r2SCAN ΔSCF on r2SCAN+rVV10 geometries run on bare NiAl(110), F atom (bonded to Mo, and to Al of the surface; F-Mo 2.21 Å, F-surface Al 1.78 Å; one of 2 alike) of intact adsorbed MoF6, coverage 1.08 per nm² (remark: not checked against measurements; partly dissociated, with a bond stretched by over 18%) finished: BE(F 1s) + Φ(adsorbate-free surface) − BE(F 1s, F bonded to Mo in MoF6 gas) = -3.74 eV, initial-state contribution to the F 1s core-level shift relative to F bonded to Mo in gas-phase MoF6, with the work function of the adsorbate-free surface added = -1.58 eV, final-state relaxation contribution to the F 1s chemical shift from fluorine bonded to molybdenum in the free MoF6 molecule, vacuum-referenced by adding the adsorbate-free surface's work function = -2.16 eV
HSE06 run on PdBi (space group Cmc21, No. 36), geometry optimized at the r²SCAN level, axis convention b < a < c finished: product of bulk resistivity and electron mean free path for current along a, with constant mean free path = 14.6 ×10⁻¹⁶ Ω m², ρ₀λ product along b (constant mean free path approximation) = 14.4 ×10⁻¹⁶ Ω m², (ρ₀λ)_c, constant mean free path = 15.7 ×10⁻¹⁶ Ω m², ρ_0λ from the directionally averaged conductivity in the constant-mean-free-path approximation = 14.9 ×10⁻¹⁶ Ω m²
r2SCAN run on W2C (space group P-31m, No. 162), hydrogen at an interstitial site, ground-state configuration, H adjacent to 6 W and 2 C finished: QTAIM atomic charge q(H) = -0.43 e, H Bader volume = 3.6 Å3
r2SCAN+rVV10//rev-vdW-DF2 run on NiSi2 (111) (space group Fm-3m, No. 225), outer planes as cut: Ni/Si/Si/Ni at depths of 0.0/0.8/2.4/3.1 Å (remark: not checked against measurements) finished: work function = 4.25 eV; vs experiment: NiSi2 (Fm-3m): work function 5.03 eV
r2SCAN run on amorphous In-Ga-Zn oxide (In:Ga:Zn = 4:2:3), O atom (bonded to 1 Ga and 2 Zn at 1.85 to 1.93 Å), defect-free, quenched sample 2 (remark: such values missed their lab check; a learned potential made the glass) finished: ¹⁷O quadrupole coupling constant (C_Q) = 5.87 MHz, EFG asymmetry parameter η = 0.76
r2SCAN+rVV10//rev-vdW-DF2 run on dissociation of adsorbed SiF into adsorbed F and Si on Rh(111) (remark: not checked against measurements; the slab's lower magnetic state isn't used) finished: reaction energy for separately adsorbed reactants and products = 1.74 eV
RPBE run on S_Sc at the Al3Sc(111)/α-quartz SiO2(0001) coincidence interface with O-terminated SiO2, area per solute 0.87 nm², supercell with 3:4 surface cells, rotation angle 30°, in-plane strains in SiO2 of 1.7% and 1.7% (remark: the same calculation in r2SCAN missed its lab check; an idealized interface, with no sites tried inside the SiO2; the partner has distorted; a lower structure may exist; the conductor would break within itself first; the fracture surfaces are metastable; the bare oxygen-rich face may have a lower form) finished: solute-induced change in the work of separation per solute atom in the Rice-Wang model, solute on the Al3Sc side after fracture (negative = embrittling) = -0.23 eV
r2SCAN run on Al3Sc (space group Pm-3m, No. 221), L12 structure, in shear on (111) along [1-10], other stresses relaxed finished: stored elastic energy under 19.9% shear deformation = 120.8 meV per atom, stored elastic energy under 21% shear deformation = 130.4 meV per atom, stored elastic energy under 22.8% shear deformation = 145.7 meV per atom, stored elastic energy under 24.5% shear deformation = 159.9 meV per atom
RPBE//rev-vdW-DF2 run on PFO* on Mo(110) (remark: the same calculation in rev-vdW-DF2 missed its lab check) finished: formation energy ΔE_f with respect to gaseous H2O, PH3, HF and H2 = -2.09 eV
ωB97M-V/C-PCM//B3LYP-D4 run on the aqueous cleavage of the Si-N bond of Si(NH2)2F-NHSiH3 (a cluster model of silicon nitride) by OH⁻ with N(CH3)4⁺, 3 further explicit waters, etchant at 1 mol/L, its parts already together, associative path (remark: this method missed its lab check; in ωB97M-V/SMD it lies below a neighboring minimum, so is no barrier from that side) finished: ΔG(TS3, Si–N cleavage) vs. separated reactants at 25 °C = 15.0 kJ/mol
optB86b-vdW run on stack of α-In2Se3-type Ga2Se3 (fourfold side down), α-In2Se3-type Ga2Se3 (fourfold side up) and α-In2Se3-type Ga2Se3 (fourfold side up) (bottom to top) in AbBcA BaCcB CbAaC stacking, stacking listed bottom to top, anions in uppercase (remark: not checked against measurements; rough, as the gap is nearly or fully closed) finished: interlayer spacing between layers 1 and 2 from the bottom (nearest atomic planes) = 3.091 angstrom, interlayer spacing between layers 2 and 3 from the bottom (nearest atomic planes) = 3.204 angstrom
r2SCAN+rVV10//rev-vdW-DF2 run on ZnCl2* on Cu(111) (remark: the same calculation in rev-vdW-DF2 missed its lab check on binding energies; some starts fell apart, so it may be short-lived) finished: Gibbs free energy change on adsorption (harmonic) at 200 °C and 10 Pa = -0.57 eV, Gibbs free energy change on adsorption (harmonic) at 300 °C and 10 Pa = -0.35 eV, Gibbs free energy change on adsorption (harmonic) at 400 °C and 10 Pa = -0.13 eV